{"formula": "NiV₂O₆ (nickel metavanadate)", "sg": "P-31m", "xc": "DFT-PBE", "density [g cm⁻³]": 4.81, "ΔE vs. competing phases [meV per atom]": 126, "cohesion energy [eV/atom]": 5.67}
{"formula": "Tl₂AgBSe₄", "sg": "P-1", "xc": "r2SCAN+rVV10", "E_f [eV/atom]": -0.2}